At the r²SCAN level, CaPd2As2 (I4/mmm) shows a magnetic moment of 0.0 μB/atom.

According to GGA-PBE, NbNiP2 (Pnma) has a magnetic moment of 0.0 μB/atom.

According to GGA-PBE, lanthanum manganite (Fdd2) has a magnetic moment of 0.0 μB/atom.

At the GGA-PBE level, Lu3InO (Pm-3m) shows a magnetic moment of 0.0 μB/atom.